Relaxed structures from a DFT study of these cases, among others:
- the reaction O(surface) + 2 HF(g) → 2 F(surface) + H2O(g) on fluorinated bixbyite In2O3(111), with 3.4 bridging F per nm², after replacing 0.6 O per nm² by 2 F each
- the reaction O(surface) + F2(g) → 2 F(surface) + 1/2 O2(g) on fluorinated bixbyite In2O3(111), with 3.4 bridging F per nm², after replacing 0.6 O per nm² by 2 F each
- the removal of one surface atom as InF3(g) on fluorinated bixbyite In2O3(111), with 3.4 bridging F per nm², after replacing 0.6 O per nm² by 2 F each
- the reaction O(surface) + 2 HF(g) → 2 F(surface) + H2O(g) on fluorinated bixbyite In2O3(111), with 3.4 bridging F per nm², after replacing 1.1 O per nm² by 2 F each
- the reaction O(surface) + F2(g) → 2 F(surface) + 1/2 O2(g) on fluorinated bixbyite In2O3(111), with 3.4 bridging F per nm², after replacing 1.1 O per nm² by 2 F each
- the removal of one surface atom as InF3(g) on fluorinated bixbyite In2O3(111), with 3.4 bridging F per nm², after replacing 1.1 O per nm² by 2 F each
- the reaction O(surface) + 2 HF(g) → 2 F(surface) + H2O(g) on fluorinated bixbyite In2O3(111), with 3.4 bridging F per nm², after replacing 1.7 O per nm² by 2 F each
- the reaction O(surface) + F2(g) → 2 F(surface) + 1/2 O2(g) on fluorinated bixbyite In2O3(111), with 3.4 bridging F per nm², after replacing 1.7 O per nm² by 2 F each

They can include metastable forms and reference structures, such as a clean host or a free molecule. Learned potentials proposed many of the starting structures, and made any amorphous part.

The surface at one coverage (F14In48O65), relaxed in r2SCAN+rVV10 with the first 43 atoms held:
127
Lattice="14.3236 0 0 -7.1618 12.4046 0 0 0 28" pbc="T T F"
F 4.151 0.143 2.001
F 12.12 3.526 2
F 5.206 8.733 2
F -0.077 6.39 2.285
F 1.662 9.144 2.285
F -1.592 9.274 2.285
O 3.451 6.006 2.653
O -3.689 6.41 2.653
O 0.23 12.391 2.653
O 8.844 3.03 2.839
O 5.36 3.228 2.839
O 7.274 6.145 2.839
O 10.521 0.148 2.889
O 2.026 3.216 2.889
O 8.93 9.039 2.889
In -1.907 5.341 3.19
In 3.485 8.084 3.189
In -1.586 11.382 3.19
In 3.672 1.929 3.34
In 7.034 1.99 3.258
In 10.812 2.217 3.339
In 9.079 5.097 3.258
In 5.366 5.315 3.258
In 6.993 8.256 3.339
In -0.003 8.269 3.433
In 1.715 5.209 3.535
In -3.512 8.311 3.536
In 1.789 11.287 3.535
In 0.351 2.24 3.654
In -5.401 10.977 3.654
In 5.042 11.591 3.654
O 1.878 0.639 3.798
O 12.827 1.309 3.797
O 6.772 10.455 3.797
O -0.246 4.362 4.107
O 3.502 10.012 4.106
O -3.265 10.432 4.107
O 5.278 0.785 4.202
O 11.001 4.179 4.202
O 5.2 7.438 4.201
O -1.668 7.31 4.318
O 1.661 7.307 4.317
O -0.001 10.191 4.318
O 7.293 2.264 5.337
O 5.513 4.947 5.296
O 8.708 5.203 5.319
O 10.557 1.847 5.541
O 3.477 2.331 5.528
O 7.442 8.219 5.539
O 1.939 4.865 5.699
O -3.916 8.29 5.699
O 1.97 11.643 5.708
O 0.3 2.034 5.846
O -5.561 11.127 5.84
O 5.25 11.645 5.844
In 2.048 0.852 6.155
In 5.411 1.3 6.208
In 12.546 1.349 6.17
In 10.492 4.043 6.201
In 5.591 7.074 6.203
In 6.87 10.186 6.162
In 3.862 4.227 6.323
In -3.563 10.318 6.335
In 7.17 4.132 6.381
In -0.001 4.159 6.358
In 8.905 6.976 6.449
In 3.548 10.321 6.352
In 8.756 1.206 6.459
In 1.804 6.898 6.473
In -2.077 7.39 6.468
In 0.273 10.508 6.467
O -0.305 6.255 6.825
O 1.89 8.985 6.822
O -1.587 9.546 6.795
O -1.925 3.4 6.939
O 5.166 9.024 6.94
O -3.264 12.377 6.921
O 6.884 0.112 7.117
O 10.798 5.913 7.107
O 3.836 6.307 7.126
O 5.507 3.099 7.399
O 8.878 3.329 7.384
O 6.996 6.019 7.376
O 1.667 0.929 8.314
O 12.678 0.977 8.319
F 3.096 4.016 8.262
O 7.147 10.464 8.305
O 9.162 0.879 8.46
O 8.988 7.48 8.452
O -3.871 10.202 8.534
O 3.604 10.654 8.54
O 0.263 3.909 8.589
O 1.62 6.777 8.681
O -2.036 7.636 8.69
O 0.43 10.345 8.688
In -1.644 9.642 9.029
In -1.702 3.121 9.102
In -0.366 6.236 9.065
In 1.953 8.982 9.064
In 5.306 9.406 9.109
In -3.631 12.305 9.078
In 7.153 12.374 9.184
In 7.374 0.012 9.311
In 3.556 6.09 9.31
In 10.616 6.352 9.307
In 10.86 0.18 9.441
In 7.28 6.292 9.436
In 8.731 9.294 9.438
In 1.825 2.82 9.491
In 9.014 2.958 9.458
In 5.35 3.097 9.507
O -2.003 5.123 9.754
O 5.417 5.173 9.791
O 3.732 8.143 9.781
O -1.745 11.616 9.751
O 3.692 1.886 9.892
O 7.119 2.1 9.912
O 8.936 5.048 9.877
O 10.93 2.275 10.017
O 6.87 8.286 9.987
F 0.069 8.207 10.19
F -5.565 11.388 10.339
F 5.493 11.505 10.347
F 0.125 1.796 10.424
F 2.469 4.618 10.556
F -4.219 8.102 10.658
F 1.961 11.976 10.655

The surface at one coverage (F16In48O64), relaxed in r2SCAN+rVV10 with the first 43 atoms held:
128
Lattice="14.3236 0 0 -7.1618 12.4046 0 0 0 28" pbc="T T F"
F 4.151 0.143 2.001
F 12.12 3.526 2
F 5.206 8.733 2
F -0.077 6.39 2.285
F 1.662 9.144 2.285
F -1.592 9.274 2.285
O 3.451 6.006 2.653
O -3.689 6.41 2.653
O 0.23 12.391 2.653
O 8.844 3.03 2.839
O 5.36 3.228 2.839
O 7.274 6.145 2.839
O 10.521 0.148 2.889
O 2.026 3.216 2.889
O 8.93 9.039 2.889
In -1.907 5.341 3.19
In 3.485 8.084 3.189
In -1.586 11.382 3.19
In 3.672 1.929 3.34
In 7.034 1.99 3.258
In 10.812 2.217 3.339
In 9.079 5.097 3.258
In 5.366 5.315 3.258
In 6.993 8.256 3.339
In -0.003 8.269 3.433
In 1.715 5.209 3.535
In -3.512 8.311 3.536
In 1.789 11.287 3.535
In 0.351 2.24 3.654
In -5.401 10.977 3.654
In 5.042 11.591 3.654
O 1.878 0.639 3.798
O 12.827 1.309 3.797
O 6.772 10.455 3.797
O -0.246 4.362 4.107
O 3.502 10.012 4.106
O -3.265 10.432 4.107
O 5.278 0.785 4.202
O 11.001 4.179 4.202
O 5.2 7.438 4.201
O -1.668 7.31 4.318
O 1.661 7.307 4.317
O -0.001 10.191 4.318
O 7.295 2.221 5.307
O 5.424 4.963 5.322
O 8.685 5.173 5.284
O 3.488 2.328 5.543
O 7.44 8.229 5.523
O 10.555 1.85 5.571
O 1.939 4.88 5.701
O -3.912 8.28 5.706
O 1.975 11.665 5.721
O 0.318 2.018 5.836
O -5.536 11.118 5.841
O 5.257 11.658 5.842
In 6.882 10.204 6.148
In 2.07 0.851 6.163
In 5.433 1.289 6.205
In 12.562 1.368 6.162
In 10.504 3.998 6.245
In 5.564 7.079 6.209
In 7.103 4.141 6.284
In 0.017 4.168 6.342
In 8.885 6.943 6.328
In 3.557 10.326 6.321
In -3.551 10.314 6.354
In 8.76 1.217 6.505
In 3.808 4.207 6.462
In 1.796 6.917 6.466
In -2.09 7.375 6.483
In 0.281 10.511 6.475
O -0.313 6.276 6.831
O 1.9 9.008 6.791
O -1.581 9.537 6.832
O -1.872 3.413 6.901
O 5.187 9.05 6.924
O -3.227 12.358 6.944
O 10.696 5.91 7.14
O 3.806 6.386 7.123
O 6.939 0.132 7.167
O 8.741 3.326 7.268
O 5.596 3.056 7.38
O 7.058 6.084 7.384
O 1.676 0.914 8.305
O 12.629 0.996 8.322
F 9.053 7.69 8.264
O 7.159 10.488 8.291
O 0.305 3.943 8.526
O 3.332 4.029 8.463
O 3.593 10.649 8.512
O 9.224 1.052 8.613
O -3.889 10.201 8.587
O 1.59 6.875 8.697
O -2.103 7.578 8.684
O 0.476 10.36 8.684
F 10.693 3.514 8.913
In 2.013 9.014 9.03
In -1.58 3.086 9.144
In -0.336 6.235 9.085
In 5.322 9.405 9.077
In -1.587 9.582 9.066
In -3.605 12.299 9.106
In 14.309 0.007 9.165
In 7.367 0.02 9.346
In 8.691 3.091 9.321
In 3.476 6.022 9.316
In 10.691 6.156 9.322
In 1.893 2.893 9.448
In 5.152 3.133 9.445
In 10.872 0.105 9.486
In 7.114 6.281 9.49
In 8.719 9.39 9.491
O 3.778 8.121 9.748
O 8.833 5.168 9.826
O -1.72 11.559 9.763
O 6.963 2.112 9.914
O -1.86 5.099 9.891
O 5.399 5.197 9.912
O 6.947 8.3 9.921
O 3.648 1.783 10.026
F -0.084 8.274 10.19
F 0.107 1.873 10.345
F 5.518 11.401 10.306
F -5.647 11.389 10.405
F -4.379 7.893 10.527
F 11.542 1.765 10.583
F 1.958 11.893 10.649
F 2.239 4.719 10.658

The surface at one coverage (F18In48O63), relaxed in r2SCAN+rVV10 with the first 43 atoms held:
129
Lattice="14.3236 0 0 -7.1618 12.4046 0 0 0 28" pbc="T T F"
F 4.151 0.143 2.001
F 12.12 3.526 2
F 5.206 8.733 2
F -0.077 6.39 2.285
F 1.662 9.144 2.285
F -1.592 9.274 2.285
O 3.451 6.006 2.653
O -3.689 6.41 2.653
O 0.23 12.391 2.653
O 8.844 3.03 2.839
O 5.36 3.228 2.839
O 7.274 6.145 2.839
O 10.521 0.148 2.889
O 2.026 3.216 2.889
O 8.93 9.039 2.889
In -1.907 5.341 3.19
In 3.485 8.084 3.189
In -1.586 11.382 3.19
In 3.672 1.929 3.34
In 7.034 1.99 3.258
In 10.812 2.217 3.339
In 9.079 5.097 3.258
In 5.366 5.315 3.258
In 6.993 8.256 3.339
In -0.003 8.269 3.433
In 1.715 5.209 3.535
In -3.512 8.311 3.536
In 1.789 11.287 3.535
In 0.351 2.24 3.654
In -5.401 10.977 3.654
In 5.042 11.591 3.654
O 1.878 0.639 3.798
O 12.827 1.309 3.797
O 6.772 10.455 3.797
O -0.246 4.362 4.107
O 3.502 10.012 4.106
O -3.265 10.432 4.107
O 5.278 0.785 4.202
O 11.001 4.179 4.202
O 5.2 7.438 4.201
O -1.668 7.31 4.318
O 1.661 7.307 4.317
O -0.001 10.191 4.318
O 7.252 2.293 5.316
O 8.716 5.147 5.324
O 5.423 4.969 5.384
O 10.536 1.842 5.52
O 3.466 2.336 5.537
O 7.48 8.242 5.53
O 1.947 4.896 5.719
O -3.891 8.297 5.688
O 1.969 11.645 5.698
O 0.282 2.027 5.821
O -5.568 11.129 5.836
O 5.238 11.63 5.851
In 2.034 0.855 6.145
In 5.395 1.298 6.216
In 12.534 1.346 6.154
In 10.466 4.029 6.213
In 5.71 7.067 6.185
In 6.869 10.194 6.208
In -0.027 4.16 6.314
In -3.571 10.338 6.313
In 8.717 1.219 6.35
In 7.146 4.117 6.42
In 1.646 6.96 6.414
In 8.961 6.971 6.427
In 3.557 10.318 6.392
In 3.797 4.18 6.487
In -2.064 7.402 6.476
In 0.268 10.518 6.481
O -0.346 6.245 6.807
F 3.735 6.553 6.799
O 1.863 9.043 6.842
O -1.601 9.572 6.79
O 12.364 3.387 6.903
O -3.265 12.387 6.924
O 5.174 8.969 6.964
O 6.923 0.136 7.136
O 10.81 5.916 7.106
O 7.163 6.028 7.318
O 5.548 3.043 7.43
O 8.857 3.196 7.426
F 9.286 0.525 8.233
O 1.634 0.972 8.268
O 12.638 0.988 8.295
O 7.106 10.494 8.341
O 0.24 3.918 8.433
O 9.076 7.6 8.414
O 3.371 4.241 8.514
O 1.672 6.818 8.538
O -3.891 10.246 8.488
O 3.684 10.615 8.612
O -1.911 7.64 8.704
O 0.354 10.327 8.755
F 5.281 6.611 8.911
In -1.762 9.666 9.018
In -1.735 3.118 9.066
In -0.225 6.13 9.128
In 1.886 8.973 9.122
In 5.252 9.163 9.149
In -3.704 12.341 9.087
In 14.298 0.024 9.181
In -3.569 6.438 9.306
In 0.101 12.378 9.339
In 1.857 2.968 9.368
In 7.47 6.452 9.376
In 8.743 9.391 9.443
In 10.947 0.159 9.503
In 5.195 3.109 9.534
In 8.857 3.179 9.553
In 3.33 6.063 9.664
O 7.124 1.983 9.819
O 10.757 2.268 9.834
F 6.744 4.506 9.768
O -1.928 5.1 9.756
O -1.836 11.608 9.777
O 9.164 5.219 9.898
O 3.59 1.851 9.96
O 3.553 8.172 10.029
O 6.975 8.374 10.09
F 0.049 1.939 10.296
F 0.241 8.008 10.296
F -5.531 11.472 10.326
F 1.646 4.885 10.53
F 5.535 11.773 10.496
F -4.066 8.266 10.593
F 1.937 12.11 10.553
F 4.423 4.688 10.862

The surface at one coverage (F18In48O63), relaxed in r2SCAN+rVV10 with the first 43 atoms held:
129
Lattice="14.3236 0 0 -7.1618 12.4046 0 0 0 28" pbc="T T F"
F 4.151 0.143 2.001
F 12.12 3.526 2
F 5.206 8.733 2
F -0.077 6.39 2.285
F 1.662 9.144 2.285
F -1.592 9.274 2.285
O 3.451 6.006 2.653
O -3.689 6.41 2.653
O 0.23 12.391 2.653
O 8.844 3.03 2.839
O 5.36 3.228 2.839
O 7.274 6.145 2.839
O 10.521 0.148 2.889
O 2.026 3.216 2.889
O 8.93 9.039 2.889
In -1.907 5.341 3.19
In 3.485 8.084 3.189
In -1.586 11.382 3.19
In 3.672 1.929 3.34
In 7.034 1.99 3.258
In 10.812 2.217 3.339
In 9.079 5.097 3.258
In 5.366 5.315 3.258
In 6.993 8.256 3.339
In -0.003 8.269 3.433
In 1.715 5.209 3.535
In -3.512 8.311 3.536
In 1.789 11.287 3.535
In 0.351 2.24 3.654
In -5.401 10.977 3.654
In 5.042 11.591 3.654
O 1.878 0.639 3.798
O 12.827 1.309 3.797
O 6.772 10.455 3.797
O -0.246 4.362 4.107
O 3.502 10.012 4.106
O -3.265 10.432 4.107
O 5.278 0.785 4.202
O 11.001 4.179 4.202
O 5.2 7.438 4.201
O -1.668 7.31 4.318
O 1.661 7.307 4.317
O -0.001 10.191 4.318
O 7.291 2.244 5.34
O 5.566 4.97 5.335
O 8.727 5.143 5.342
O 3.491 2.388 5.511
O 7.469 8.206 5.534
O 10.562 1.845 5.58
O 1.95 4.905 5.698
O -3.908 8.256 5.67
O 1.952 11.626 5.702
O 0.281 2.052 5.845
O -5.575 11.15 5.813
O 5.256 11.656 5.847
In 2.048 0.896 6.146
In 5.417 1.335 6.194
In 12.534 1.347 6.233
In -0.036 4.236 6.248
In 5.657 7.053 6.208
In 6.887 10.208 6.176
In 10.495 3.963 6.263
In 3.548 10.28 6.297
In -3.58 10.351 6.276
In 7.191 4.108 6.429
In 3.868 4.252 6.375
In 8.933 6.95 6.391
In 8.745 1.144 6.491
In 1.836 6.947 6.467
In -2.071 7.399 6.487
In 0.229 10.424 6.488
O 1.879 9.018 6.802
O -1.682 9.509 6.827
O 3.903 0.031 6.869
O -0.293 6.301 6.864
O 5.232 9.005 6.904
O -1.845 3.421 7
O 6.855 0.061 7.075
O 10.766 5.891 7.139
O 3.888 6.313 7.13
O 5.527 3.122 7.441
O 8.82 3.188 7.407
O 7.174 6.072 7.481
F 9.217 7.876 8.238
O 1.661 0.982 8.276
F 0.531 3.975 8.318
F 3.101 4.006 8.318
O 7.106 10.601 8.338
O 12.39 0.984 8.423
O -4.023 10.363 8.358
O 3.647 10.535 8.41
O 9.13 0.662 8.544
O 1.711 6.923 8.628
O 0.233 10.201 8.686
O -2.043 7.561 8.787
In 3.468 0.002 9.028
In 5.361 9.387 9.066
In -2.053 9.608 9.119
In 14.23 0.148 9.244
In -1.643 3.092 9.216
In -0.189 6.497 9.177
In 1.996 9.152 9.222
In 0.013 12.241 9.213
In -3.33 5.85 9.273
In 3.52 6.135 9.32
O 10.687 3.759 9.401
In 8.976 2.623 9.488
In 8.73 9.512 9.48
In 3.631 12.265 9.521
In 1.833 2.801 9.621
In 5.439 3.103 9.56
In 7.146 6.27 9.572
O 5.3 5.199 9.842
O 3.815 8.169 9.817
O -1.921 11.573 9.769
O 7.036 1.813 9.908
O 3.728 1.934 9.939
O -1.44 5.099 9.899
O 7.01 8.31 9.902
F 7.726 4.302 10.034
O -0.044 2.062 10.191
F 9.227 6.352 10.253
F 0.338 8.157 10.433
F 5.46 11.386 10.375
F -5.607 11.549 10.363
F 2.249 4.724 10.514
F 2.138 11.008 10.521
F -3.83 9.055 10.556
F 10.368 1.433 10.807

The surface at one coverage (F20In48O62), relaxed in r2SCAN+rVV10 with the first 43 atoms held:
130
Lattice="14.3236 0 0 -7.1618 12.4046 0 0 0 28" pbc="T T F"
F 4.151 0.143 2.001
F 12.12 3.526 2
F 5.206 8.733 2
F -0.077 6.39 2.285
F 1.662 9.144 2.285
F -1.592 9.274 2.285
O 3.451 6.006 2.653
O -3.689 6.41 2.653
O 0.23 12.391 2.653
O 8.844 3.03 2.839
O 5.36 3.228 2.839
O 7.274 6.145 2.839
O 10.521 0.148 2.889
O 2.026 3.216 2.889
O 8.93 9.039 2.889
In -1.907 5.341 3.19
In 3.485 8.084 3.189
In -1.586 11.382 3.19
In 3.672 1.929 3.34
In 7.034 1.99 3.258
In 10.812 2.217 3.339
In 9.079 5.097 3.258
In 5.366 5.315 3.258
In 6.993 8.256 3.339
In -0.003 8.269 3.433
In 1.715 5.209 3.535
In -3.512 8.311 3.536
In 1.789 11.287 3.535
In 0.351 2.24 3.654
In -5.401 10.977 3.654
In 5.042 11.591 3.654
O 1.878 0.639 3.798
O 12.827 1.309 3.797
O 6.772 10.455 3.797
O -0.246 4.362 4.107
O 3.502 10.012 4.106
O -3.265 10.432 4.107
O 5.278 0.785 4.202
O 11.001 4.179 4.202
O 5.2 7.438 4.201
O -1.668 7.31 4.318
O 1.661 7.307 4.317
O -0.001 10.191 4.318
O 7.283 2.221 5.329
O 8.734 5.207 5.309
O 5.414 4.983 5.374
O 3.481 2.354 5.535
O 7.495 8.253 5.543
O 10.532 1.829 5.558
O 1.951 4.889 5.717
O -3.893 8.278 5.698
O 1.953 11.64 5.741
O 0.281 2.021 5.821
O -5.567 11.148 5.814
O 5.233 11.631 5.844
In 2.05 0.865 6.134
In 5.435 1.3 6.218
In 12.532 1.343 6.164
In 10.483 4.011 6.213
In 5.725 7.093 6.195
In 6.871 10.207 6.179
In 7.134 4.147 6.311
In -0.029 4.156 6.32
In 3.541 10.278 6.339
In -3.565 10.353 6.278
In 1.648 6.949 6.406
In 8.752 1.18 6.512
In 3.799 4.19 6.486
In 8.976 6.986 6.49
In -2.042 7.402 6.487
In 0.231 10.455 6.491
O -0.332 6.231 6.819
F 3.749 6.563 6.768
O 1.846 9.021 6.8
O -1.648 9.541 6.809
O 3.92 0.011 6.9
O -1.945 3.374 6.95
O 5.178 8.986 6.971
O 10.84 5.886 7.109
O 6.934 0.087 7.191
O 8.779 3.276 7.285
O 7.186 6.055 7.322
O 5.591 3.051 7.436
O 1.64 0.976 8.261
O 12.566 0.98 8.319
O 7.123 10.49 8.297
O 0.288 3.899 8.428
O -3.981 10.31 8.372
O 3.394 4.312 8.523
O 1.716 6.84 8.52
O 3.558 10.604 8.503
O 9.181 7.451 8.571
O 9.106 1.021 8.706
O -1.88 7.561 8.735
O 0.252 10.147 8.74
F 5.283 6.456 8.925
In 14.285 0.01 9.15
In -1.666 3.085 9.13
In 1.9 8.978 9.122
In 5.291 9.288 9.147
In -1.987 9.585 9.117
In -3.675 12.389 9.058
F 10.457 3.808 9.227
In -0.138 6.133 9.188
In 1.892 2.969 9.347
In 8.547 2.986 9.319
In -3.452 6.215 9.265
In 0.146 12.157 9.327
In 7.416 6.378 9.437
In 8.783 9.369 9.424
In 10.84 0.038 9.476
In 5.165 3.367 9.51
In 3.326 6.139 9.694
O 7.061 4.316 9.766
O -1.856 11.569 9.759
O 3.656 1.933 9.898
O -1.766 5.06 9.877
F 6.803 1.722 10.025
O 3.622 8.234 9.992
O 6.999 8.362 10.021
F 0.056 1.903 10.278
F 5.479 11.421 10.309
F -5.564 11.484 10.297
F 0.384 7.887 10.405
F 11.401 1.778 10.508
F 1.664 4.918 10.521
F 9.252 5.763 10.54
F -3.697 8.878 10.509
F 1.895 11.68 10.585
F 4.463 4.835 10.925

The surface at one coverage (F24In48O60), relaxed in r2SCAN+rVV10 with the first 43 atoms held:
132
Lattice="14.3236 0 0 -7.1618 12.4046 0 0 0 28" pbc="T T F"
F 4.151 0.143 2.001
F 12.12 3.526 2
F 5.206 8.733 2
F -0.077 6.39 2.285
F 1.662 9.144 2.285
F -1.592 9.274 2.285
O 3.451 6.006 2.653
O -3.689 6.41 2.653
O 0.23 12.391 2.653
O 8.844 3.03 2.839
O 5.36 3.228 2.839
O 7.274 6.145 2.839
O 10.521 0.148 2.889
O 2.026 3.216 2.889
O 8.93 9.039 2.889
In -1.907 5.341 3.19
In 3.485 8.084 3.189
In -1.586 11.382 3.19
In 3.672 1.929 3.34
In 7.034 1.99 3.258
In 10.812 2.217 3.339
In 9.079 5.097 3.258
In 5.366 5.315 3.258
In 6.993 8.256 3.339
In -0.003 8.269 3.433
In 1.715 5.209 3.535
In -3.512 8.311 3.536
In 1.789 11.287 3.535
In 0.351 2.24 3.654
In -5.401 10.977 3.654
In 5.042 11.591 3.654
O 1.878 0.639 3.798
O 12.827 1.309 3.797
O 6.772 10.455 3.797
O -0.246 4.362 4.107
O 3.502 10.012 4.106
O -3.265 10.432 4.107
O 5.278 0.785 4.202
O 11.001 4.179 4.202
O 5.2 7.438 4.201
O -1.668 7.31 4.318
O 1.661 7.307 4.317
O -0.001 10.191 4.318
O 7.301 2.23 5.337
O 5.468 4.956 5.319
O 8.713 5.177 5.339
O 10.524 1.824 5.535
O 3.486 2.346 5.574
O 7.45 8.243 5.565
O 1.978 4.907 5.709
O -3.914 8.21 5.671
O 1.933 11.646 5.739
O 0.353 2.075 5.801
O -5.572 11.136 5.824
O 5.212 11.66 5.822
In 12.54 1.382 6.067
In 2.045 0.857 6.202
In 5.351 1.342 6.216
In 10.476 3.983 6.217
In 5.618 7.083 6.203
In 6.89 10.256 6.189
In -3.546 10.239 6.257
In 3.544 10.319 6.295
In 7.181 4.126 6.364
In 0.063 4.167 6.352
In 8.718 1.152 6.54
In 3.849 4.232 6.467
In 1.84 6.977 6.451
In 8.895 6.964 6.469
In -2.052 7.275 6.476
In 0.199 10.444 6.466
O 1.878 9.059 6.814
O -3.281 12.273 6.814
O -1.877 3.393 6.897
O -0.198 6.262 6.891
O -1.615 9.375 6.852
O 6.783 0.061 7.04
O 5.22 9.072 6.956
O 10.787 5.863 7.101
O 3.831 6.422 7.122
O 5.649 3.149 7.408
O 8.87 3.166 7.382
O 6.994 6.024 7.414
F 13.496 0.765 7.819
O -3.94 10.036 8.348
O 1.885 1.024 8.443
O 7.244 10.635 8.385
F 11.168 1.539 8.458
O 3.319 4.026 8.487
O 8.973 7.381 8.512
O 3.598 10.608 8.465
O 0.227 3.969 8.582
O 1.745 7.11 8.717
O 0.225 10.334 8.664
O 8.76 0.709 8.773
O -1.966 7.292 8.756
F 4.828 1.282 8.911
In 5.439 9.608 9.04
In -3.709 12.066 8.957
In -1.797 3.335 9.055
In 1.902 9.221 9.12
In -1.804 9.347 9.148
In -0.08 6.238 9.172
In -0.353 12.352 9.172
In 3.474 6.052 9.253
In 10.583 6.275 9.349
In 9.123 2.755 9.434
In 8.745 9.263 9.408
In 0.186 0.144 9.509
In 5.305 3.369 9.471
O 10.672 4.151 9.506
In 7.174 6.373 9.507
In 1.888 3.034 9.602
F 7.536 4.154 9.605
In 3.337 12.275 9.691
F 3.852 8.252 9.815
O -2.002 11.287 9.903
O 5.311 5.449 9.955
O 6.855 8.41 9.981
F 13.141 1.734 10.192
F 6.85 1.884 10.213
F -0.03 8.232 10.247
F 5.401 11.57 10.242
F -1.369 5.145 10.361
F -3.794 8.405 10.439
F -5.394 11.278 10.387
F 1.858 5.088 10.482
F 8.902 6.06 10.722
F 2.257 10.723 10.692
F 3.73 2.804 10.764
F 1.178 1.541 10.87
F 10.1 1.514 10.927
